First-principles data

| Compound | System | Theory | Remark | ε_vert(+2→+1) − EV(Si) [eV] | E_rel (q: +2 → +1, after the vertical transition) [eV] | Configuration-coordinate difference ΔQ between the +2 and +1 charge states [amu^½ Å] |
|---|---|---|---|---|---|---|
| a Si vacancy near the interface of SiO2 on Si(111) | 1.5 Å into the Si from interface 2, at a site bonded to 4 Si | HSE06 hybrid DFT | one site in one model; one charge is only metastable; the defect moves or rebonds away from this site; this method missed its lab check | -0.11 | 0.26 | 2.1 |